| formula | functional | E − E(P3121) [meV atom⁻¹] |
|---|---|---|
| low cristobalite (SiO₂) | MACE-MPA-0+D3(BJ) (machine-learned potential) | 11.16 |